First-principles data

Calculations on Cs$_{2}$Pb$_{2}$Br$_{3}$Cl$_{3}$ in R$\bar{3}$m ((0001) biaxial strain, ε = -1%) with DFT-PBEsol yield a unit-cell parameter a of 8.034 Å, a c of 20.15 Å, a density of 4.540 g/cm3, an average nearest-neighbor distance ⟨d$_{NN}$⟩ of 3.082 Å, a minimum distance from Pb to its nearest neighbors of 2.800 Å and a distance from lead to the furthest atom in its first coordination sphere of 2.929 Å.